Within DFT-r2SCAN, Ag4Bi (space group Ccce) (at 0.5 GPa) is found to have a longest distance from Ag to its first shell of neighbours of 2.955 Å and a change in volume of -0.645 %.
Within DFT-PBEsol, AgP2 (space group P2_1/c) (+2% biaxial strain parallel to (001)) is found to have a longest distance from Ag to its first shell of neighbours of 2.815 Å and a strain normal to the (001) plane of -2.271 %.